Calculated properties

Zn2NBr, two-dimensional crystal, biaxial strain ε∥ = -1%
functional: HSE06@PBE
computed minimum direct band gap: 1.789 eV

AlWMo (Imm2), at 16 GPa
functional: PBE+rVV10L
volume: 14.7 Å³ per atom